CrCl$_4$(H$_2$O)$_2$⁻ (aq), six-coordinate octahedral, total spin 3/2 / ωB97M-V/SMD//B3LYP-D4 with no outer waters / HOMO energy -9.483 eV / LUMO energy (may be a diffuse state) -0.153 eV / continuum solvation energy -298.9 kJ/mol / dipole moment (about the center of mass) 14.41 D
aqueous [Sb(OH)(H2O)4]²⁺, distorted square pyramidal, singlet / ωB97M-V/SMD//B3LYP-D4 with no outer waters / HOMO energy -11.004 eV / LUMO energy (may be a diffuse state) 0.456 eV / continuum solvation energy -979.3 kJ/mol / dipole moment (about the center of mass) 2.22 D
aqueous [Fe(C2O4)(H2O)4], octahedral, quintet, ligand bound by 2 carboxyl O; ligand, in any protonation state: oxalate / ωB97M-V/SMD//B3LYP-D4 with no outer waters / HOMO energy -8.383 eV / LUMO energy (may be a diffuse state) 0.501 eV / continuum solvation energy -378.6 kJ/mol / dipole moment 29.46 D
[Ga(CH$_3$N$_5$)(OH)(H$_2$O)$_4$]2+ in water, octahedral, singlet, ligand bound by 1 ring N, protonated at ring N; ligand, in any protonation state: 5-aminotetrazolate / ωB97M-V/SMD//B3LYP-D4 with no outer waters / HOMO energy -9.851 eV / LUMO energy (may be a diffuse state) 0.285 eV / continuum solvation energy -895.6 kJ/mol / dipole moment (about the center of mass) 10.34 D
SnF(OH)$_2$⁻ (aq), trigonal pyramidal, spin multiplicity 1 / ωB97M-V/SMD//B3LYP-D4 with no outer waters / HOMO energy -8.460 eV / LUMO energy (may be a diffuse state) 1.059 eV / continuum solvation energy -297.5 kJ/mol / dipole moment (about the center of mass) 8.03 D
MoO$_2$Cl(OH)$_2$²⁻ ion in water solution, trigonal bipyramidal, doublet / ωB97M-V/SMD//B3LYP-D4 with no outer waters / HOMO energy -7.099 eV / LUMO energy (may be a diffuse state) 0.861 eV / continuum solvation energy -857.7 kJ/mol / dipole moment (about the center of mass) 4.29 D
aqueous [TaO(C2HO4)(C2O4)(H2O)2], pentagonal bipyramidal, singlet, ligand bound by 4 carboxyl O, protonated at carboxyl O; ligand, in any protonation state: oxalate / ωB97M-V/SMD//B3LYP-D4 with no outer waters / HOMO energy -10.386 eV / LUMO energy (may be a diffuse state) -0.176 eV / continuum solvation energy -290.9 kJ/mol / dipole moment 25.42 D
aqueous [Al(H$_3$SiO$_4$)(OH)(H$_2$O)$_4$]⁺ ion, octahedral, singlet, ligand bound by 1 O, protonated at O ×3; ligand, in any protonation state: silicate / ωB97M-V/SMD//B3LYP-D4 with no outer waters / HOMO energy -10.740 eV / LUMO energy (may be a diffuse state) 0.378 eV / continuum solvation energy -339.2 kJ/mol / dipole moment (about the center of mass) 2.01 D
[Cd(OH)$_2$(H$_2$O)$_3$]⁰(aq), spin singlet, distorted square-pyramidal coordination / ωB97M-V/SMD//B3LYP-D4 with no outer waters / HOMO energy -9.988 eV / LUMO energy (may be a diffuse state) 0.489 eV / continuum solvation energy -181.5 kJ/mol / dipole moment 7.21 D
aqueous [Cr(C$_2$H$_6$O$_7$P$_2$)(H$_2$O)$_4$]⁺ ion, octahedral, quartet, ligand bound by 2 phosphoryl O, protonated at alcohol O and phosphoryl O ×2; ligand, in any protonation state: 1-hydroxyethane-1,1-diphosphonate / ωB97M-V/SMD//B3LYP-D4 with no outer waters / HOMO energy -10.166 eV / LUMO energy (may be a diffuse state) 0.092 eV / continuum solvation energy -499.0 kJ/mol / dipole moment (about the center of mass) 25.75 D
[Pb(C$_2$H$_6$O$_7$P$_2$)(H$_2$O)$_3$]⁰(aq), roughly square pyramidal, singlet, ligand bound by 2 phosphoryl O, protonated at alcohol O and phosphoryl O ×2; ligand, in any protonation state: 1-hydroxyethane-1,1-diphosphonate / ωB97M-V/SMD//B3LYP-D4 with no outer waters / HOMO energy -9.765 eV / LUMO energy (may be a diffuse state) 0.680 eV / continuum solvation energy -184.3 kJ/mol / dipole moment 9.75 D
aqueous C$_3$H$_5$O$_3$⁻ ion, singlet, protonated at alcohol O; ligand, in any protonation state: L-lactate / ωB97M-V/SMD//B3LYP-D4 with no outer waters / HOMO energy -9.584 eV / LUMO energy (may be a diffuse state) 1.134 eV / continuum solvation energy -272.2 kJ/mol / dipole moment (about the center of mass) 5.83 D
[La(H$_2$O)$_9$]³⁺(aq), tricapped trigonal prismatic, singlet / ωB97M-V/SMD//B3LYP-D4 with no outer waters / HOMO energy -12.187 eV / LUMO energy (may be a diffuse state) 0.184 eV / continuum solvation energy -1807.2 kJ/mol / dipole moment (about the center of mass) 1.79 D
aqueous [BF2(OH)2]⁻, tetrahedral, singlet / ωB97M-V/SMD//B3LYP-D4 with no outer waters / HOMO energy -10.453 eV / LUMO energy (may be a diffuse state) 0.795 eV / continuum solvation energy -286.0 kJ/mol / dipole moment (about the center of mass) 3.26 D
[Sn(C$_6$H$_4$O$_2$)(H$_2$O)$_2$]⁰(aq), distorted seesaw, singlet, ligand bound by 2 phenolic O; ligand, in any protonation state: catecholate / ωB97M-V/SMD//B3LYP-D4 with no outer waters / HOMO energy -7.614 eV / LUMO energy (may be a diffuse state) 0.785 eV / continuum solvation energy -101.3 kJ/mol / dipole moment 6.64 D
aqueous [Mg(NH$_2$OH)(OH)(H$_2$O)$_4$]⁺ ion, octahedral, singlet, ligand bound by 1 amine N, protonated at O on N; ligand, in any protonation state: hydroxylamine / ωB97M-V/SMD//B3LYP-D4 with no outer waters / HOMO energy -9.957 eV / LUMO energy (may be a diffuse state) 0.489 eV / continuum solvation energy -345.8 kJ/mol / dipole moment (about the center of mass) 11.31 D
[CrF$_5$(OH)]⁰(aq), octahedral, S = 0 / ωB97M-V/SMD//B3LYP-D4 with no outer waters / HOMO energy -13.710 eV / LUMO energy (may be a diffuse state) -4.956 eV / continuum solvation energy -42.0 kJ/mol / dipole moment 6.96 D
aqueous [In(C$_4$H$_4$O$_6$)(H$_2$O)$_4$]⁺ ion, octahedral, singlet, ligand bound by 1 alcohol O and 1 carboxyl O, protonated at alcohol O and carboxyl O; ligand, in any protonation state: L-tartrate / ωB97M-V/SMD//B3LYP-D4 with no outer waters / HOMO energy -9.889 eV / LUMO energy (may be a diffuse state) 0.068 eV / continuum solvation energy -577.2 kJ/mol / dipole moment (about the center of mass) 27.63 D
[Cu(C$_7$H$_3$NO$_4$)(H$_2$O)$_2$]⁰(aq), square pyramidal, doublet, ligand bound by 2 carboxyl O and 1 ring N; ligand, in any protonation state: dipicolinate / ωB97M-V/SMD//B3LYP-D4 with no outer waters / HOMO energy -9.963 eV / LUMO energy (may be a diffuse state) -0.577 eV / continuum solvation energy -165.3 kJ/mol / dipole moment 6.31 D
As(C$_6$H$_4$O$_2$)(OH)$_4$⁻ (aq), octahedral, singlet, ligand bound by 2 phenolic O; ligand, in any protonation state: catecholate / ωB97M-V/SMD//B3LYP-D4 with no outer waters / HOMO energy -7.838 eV / LUMO energy (may be a diffuse state) 0.714 eV / continuum solvation energy -266.5 kJ/mol / dipole moment (about the center of mass) 4.02 D
aqueous [YF(OH)(H$_2$O)$_6$]⁺ ion, dodecahedral, S = 0 / ωB97M-V/SMD//B3LYP-D4 with no outer waters / HOMO energy -10.260 eV / LUMO energy (may be a diffuse state) 0.404 eV / continuum solvation energy -419.2 kJ/mol / dipole moment (about the center of mass) 12.08 D
[CrO$_2$F(OH)]⁰(aq), singlet, tetrahedral structure / ωB97M-V/SMD//B3LYP-D4 with no outer waters / HOMO energy -12.157 eV / LUMO energy (may be a diffuse state) -1.900 eV / continuum solvation energy -34.5 kJ/mol / dipole moment 3.53 D
aqueous [MoO2(C2H4NO2)(C2H5NO2)(OH)], distorted octahedral, singlet, ligand bound by 1 amine N and 2 carboxyl O, protonated at amine N; ligand, in any protonation state: glycinate / ωB97M-V/SMD//B3LYP-D4 with no outer waters / HOMO energy -10.296 eV / LUMO energy (may be a diffuse state) 0.060 eV / continuum solvation energy -308.0 kJ/mol / dipole moment 28.54 D
Ni(C$_6$H$_4$O$_2$)(OH)(H$_2$O)$_3$⁻ (aq), octahedral, triplet, ligand bound by 2 phenolic O; ligand, in any protonation state: catecholate / ωB97M-V/SMD//B3LYP-D4 with no outer waters / HOMO energy -6.853 eV / LUMO energy (may be a diffuse state) 0.720 eV / continuum solvation energy -329.3 kJ/mol / dipole moment (about the center of mass) 6.74 D